r2SCAN predicts that niobium tetratelluride (#124) (+1.5% uniaxial deformation along [001]) has a mean lateral strain ε_lat of -0.275 %. PBEsol predicts that Al4Cu5Pt (#156) (-3.6% biaxial strain parallel to (0001), zero out-of-plane strain) has a mean density of states in a window of roughly ±0.2 eV centred on EF of 0.288 states/eV per atom, an E_strain of 40.30 meV atom⁻¹ and a mean in-plane normal stress in the tension-positive convention of -14.73 GPa.